DFT results

1. AgAuPdSn (F-43m), (110) surface, 9.2 Å film: HSE06 (remark: doubtful: it includes the strain energy of another functional's geometry) specific surface energy 0.72 J m⁻²
2. HgO (C2/c), Al at the Hg position, substituted fraction x = 1/18: rVV10 (remark: doubtful: it relaxed to a cell whose proportions differ from the given one's by over 8%) calculated widest gap in the density of states around E_F 0.782 eV, calculated electronic gap between occupied and empty levels 0.000 eV; vs experiment: undoped HgO (Pnma): band gap = 2.19 eV (photoconductivity)